DFT results

| compound | space group | case | method | result |
|---|---|---|---|---|
| Pb3ZrTi2O9 | Pm | - | DFT-PBEsol | lattice constant a 5.794 Å; lattice constant b 3.962 Å; lattice constant c 8.935 Å; density 7.994 g/cm³; mean distance to the nearest neighbour 2.019 Å; β of the conventional cell 105.3 ° |
| Zn2SnGeO6 | #146 | +1.6% biaxial strain parallel to (0001) | DFT-PBEsol | lattice constant a 5.243 Å; lattice constant c 13.39 Å; density 6.533 g/cm³; mean distance to the nearest neighbour 1.958 Å; shortest distance from Zn to its first shell of neighbours 1.997 Å; longest distance from Zn to its first shell of neighbours 2.018 Å |
| HfWCN | #160 | - | DFT-PBE | lattice constant a 3.168 Å; lattice constant c 15.50 Å; density 14.36 g/cm³; mean distance to the nearest neighbour 2.208 Å |
| TiAlN | P31m | - | DFT-PBE | lattice constant a 5.072 Å; lattice constant c 4.752 Å; density 4.182 g/cm³; mean distance to the nearest neighbour 2.042 Å |